{"compound": "monoclinic zirconium oxide", "system": "C_O–Ge_Zr pair, charge +1, spin 1/2, on the O site with 4 Zr at a mean 2.21 Å, about C1 symmetry, nucleus: Zr with 7 O at 2.01 to 2.43 Å, 3.39 Å from the atom with the most spin", "method": "HSE06", "remark": "this charge is never the stable one", "C_Q(⁹¹Zr) [MHz]": -39.8, "η_Q": 0.27, "spin-up minus spin-down electron count in the atom's Voronoi cell [electrons]": 0.007, "s-projected spin magnetization within the atom's PAW sphere [electrons]": 0.001, "p-projected spin magnetization within the atom's PAW sphere [electrons]": 0.001, "d-projected spin magnetization within the atom's PAW sphere [electrons]": 0.004}